Calculated properties

Formula; Symmetry; Case; measured; Method; Remark; Result
AlB3P4; P-43m; -; -; PBEsol+D3; -; mean atomic volume 14 A^3/atom
tetragonal Si2GeC; P-4m2, no. 115; -; -; GGA-PBEsol; doubtful: the cell and its end members may not have kept one structure; excess enthalpy over a mechanical mixture of F-43m SiGe and F-43m SiC 410.0 meV atom⁻¹
SiGe; P-3m1; As substituting for Ge (next to 4 Si), 1 in 16; -; PET-OMat-S (machine-learned potential); -; substitutional energy 0.2 eV
tetragonal YFeCoB2; I-4m2, no. 119; -; -; MACE-MPA-0 (machine-learned potential); -; excess enthalpy over a mechanical mixture of I4/mmm YCo2B2 and I4/mmm YFe2B2 -14.80 meV atom⁻¹
tetragonal SrAlGa3; I-4m2, no. 119; -; -; PBEsol+D3(BJ); doubtful: it includes the strain energy of another functional's geometry; excess enthalpy over a mechanical mixture of I4/mmm SrAl4 and I4/mmm SrGa4 -25.70 meV atom⁻¹
orthorhombic Sc2AlN3; Immm, no. 71; (001) surface, d_slab = 18.3 Å; -; LAK; -; CBM depth below vacuum 2.5 eV
trigonal MgZn5Se3Te3; P3m1, no. 156; neutral selenium self-interstitial, 36 atoms per supercell, pure elements as reference; -; GGA-PBEsol; -; defect formation energy 0.8 eV
W2S3Te; P3m1; As substituting for S (site 3 of 3), 1 in 12; -; LDA; -; "calculated maximum bandgap in the neighbourhood of the Fermi energy 0.203 eV; calculated ε(lowest unoccupied) − ε(highest occupied) 0.000 eV"
GaP; -; (110) surface slab, ca. 10 Å thick, outermost phosphorus exchanged for antimony; -; GGA-PBE; -; calculated energy band gap 0.0 eV
LaIrSi3; I4mm; Al substituting for Si (5-fold site), 16.7% Al; -; LDA; -; density of states within about 0.4 eV of the Fermi energy 0.315 states/eV per atom
alpha-cristobalite SiO2; P4_12_12, no. 92; (001) surface, d_slab = 10.3 Å; SiO2 (amorphous): mean surface energy = 0.27 J/m² (surface enthalpy); LDA; -; surface energy per unit area 2.3 J/m2
Pb3ZrTi2O9; Pmm2; neutral Zr-on-Pb antisite (site 2 of 2), 30-atom cell, from the pure elements; -; GGA-PBE; -; defect formation energy -2.1 eV